Simulation summary

* Sn4Ni (space group P4/nbm): hybrid DFT (HSE06) computed bandgap energy 0.0 eV
* Cu4Sc3Si4 (space group C2/m), neutral vacancy on the Si sublattice (VSi) (3-fold site), 33-atom host supercell: r2SCAN+rVV10 DOS near EF (about ±0.4 eV) 0.334 states/eV per atom
* CuPt4 (space group I4/m), (101) surface plane, 9.8 Å thick layer: DFT (r2SCAN) surface energy γ 2.2 J/m2
* TaPt2, (001) film, about 10 Å thick, with Ag for the outermost Pt: hybrid DFT (HSE06) computed bandgap energy 0.0 eV